DFT results

r²SCAN+rVV10 predicts that MoO$_{3}$ (molybdic anhydride) (space group Pc) has an E$_{f}$ of -2.08 eV atom⁻¹. In experiments on MoO3 (Pnma), the formation enthalpy is -746.1 kJ/mol (298 K).

r²SCAN+U predicts that CoMg2MoO6 (space group R3) has an E$_{f}$ of -2.25 eV atom⁻¹.